Calculated properties

La$_7$VO$_7$Se$_5$ [Cmcm, #63] was studied in r²SCAN, where its energy above hull equals 0.0 meV/atom, its cohesive energy equals 6.35 eV/atom and its density equals 6.08 g/cm³.
C$_{15}$H$_{19}$NO$_4$ [P$\bar{1}$, #2] was studied in r2SCAN+rVV10, where its mean Bader basin volume (C) equals 8.4 Å³, its mean Bader basin volume (H) equals 5.9 Å³, its mean Bader basin volume (O) equals 16.3 Å³ and its mean Bader basin volume (N) equals 13.2 Å³.
Within r2SCAN+U+rVV10, AuCrI$_4$ [C2/c, #15] is found to have an energy above hull of 92 meV/atom, a density of 5.28 g/cm³ and a formation energy with spin-orbit coupling of -0.273 eV/atom.
Within r²SCAN, SrCa2Mg2 [P21/m] is found to have a calculated band gap of 0.00 eV.